DFT results

monoclinic hafnium oxide in P2₁/c, No. 14, titanium interstitial defect (Tiᵢ), net spin 0 μB at charge +4 and 1 μB at charge +3 by DD-r²SCAN (remark: such values missed their lab check) -> PL FWHM (0 K, electron capture, initial charge +4) 0.51 eV